Simulation summary

HSE06 gives the Ti<sub>Hf</sub>–H<sub>i</sub> center in HfZrO<sub>4</sub> (HZO) (space group Pc) (polar orthorhombic phase, Hf and Zr in alternate (001) planes, charge -3, spin 1, about C1 symmetry, nucleus: Hf with 7 O at 2.06 to 2.23 Å, 3.47 Å from the atom with the most spin) (remark: hardly checked against measurements for such a metal; the isotropic part lacks core polarization) an isotropic ¹⁷⁷Hf hyperfine coupling a of 4.85 MHz and an axial ¹⁷⁷Hf hyperfine coupling b (A∥ = a + 2b) of -0.14 MHz. DD-PBE0 on HSE06 geometries gives the Ta<sub>Hf</sub>–H<sub>i</sub> center in monoclinic hafnium oxide (space group P2<sub>1</sub>/c) (charge +1, spin 1/2, about C1 symmetry, nucleus: Hf with 7 O at 2.04 to 2.24 Å, 3.37 Å from the atom with the most spin) (remark: hardly checked against measurements for such a metal; this charge is never the stable one; the isotropic part lacks core polarization) an isotropic ¹⁷⁷Hf hyperfine coupling a of 23.7 MHz and an axial ¹⁷⁷Hf hyperfine coupling b (A∥ = a + 2b) of -0.52 MHz.